Calculated properties

HfGeSi$_{2}$O$_{8}$ (Immm, No. 71), V$_\text{Si}$ (q = 0) center, 48-atom cell, μ$_{i}$ = μ$_{i}$(pure element) by r2SCAN+rVV10 (remark: doubtful: it includes the strain energy of another functional's geometry) → formation energy E$_{f}$ 13.79 eV
TiPt$_{4}$Se$_{5}$Te$_{5}$ (P3m1, No. 156) by HSE06+D3(BJ) (remark: doubtful: it relaxed to a cell whose proportions differ from the given one's by over 8%) → electronic DOS in a window of about ±0.4 eV centered on the Fermi energy 0.276 states/eV per atom, electron spin polarization in an energy window around E$_{F}$ 21.48 %, largest on-site spin moment 0.282 Bohr magnetons
BaH$_{2}$O$_{7}$Br$_{2}$ (C2/c, No. 15), V$_\text{Br}$ (q = 0) center, cell size N$_{atoms}$ = 24 by PBEsol+SOC → M$_{tot}$ per cell 1 Bohr magnetons, largest on-site spin moment 0.345 Bohr magnetons, largest single-atom μ$_{orb}$ (magnitude) 0.001 Bohr magnetons
ZnAl2SiAs4 (I-42m) by TASK → hole effective mass m$_{h}$* harmonically averaged over directions 0.319 m_e
Zr$_{3}$Ta$_{2}$C$_{5}$ (C2/m, No. 12) by r2SCAN meta-GGA → E$_{form}$ -0.98 eV per atom
Ni6TiSi3Ge (Amm2) by LAK → electronic DOS in a window of about ±0.4 eV centered on the Fermi energy 0.517 states/eV per atom
rock-salt LaSb (Fm-3m), neutral Sb vacancy, 32-atom cell, Sb-rich by PET-OMAD-S (machine-learned potential) → formation energy E$_{f}$ 1.84 eV
Pb$_{2}$Cd$_{2}$S$_{3}$Te (Cm, No. 8) by HSEsol+SOC → theoretical band gap 0.88 eV